r2SCAN gives the Zr–N complex (Zr_Al–Nᵢ) in AlN (charge +1, C1 but nearly Cs symmetry, local vibrational mode: the only one, mainly a stretch of N-N) (remark: the structure changed as it relaxed) a wave number within the harmonic approximation of 1307 1/cm, a harmonic vibrational frequency with the defect's ¹⁴N replaced by ¹⁵N of 1287 1/cm and a harmonic frequency with ¹⁵N substituted for ¹⁴N at an N site 1.35 Å from the defect N atom of 1285 1/cm.
r2SCAN+rVV10 predicts that a gain peak (mostly the antisymmetric C-H stretch of CH3 bonded to C) in the infrared difference spectrum (after less before, reacting groups only, field normal to the surface, 20 cm-1 line width) of the step SiH3(NiPr2) → SiH3* + NiPr2* on pristine Mo(110) slab (1.1 nm² supercell) (remark: such values missed their lab check in r2SCAN+rVV10; the product may have lower forms) has a wave number (harmonic) of 3112 1/cm.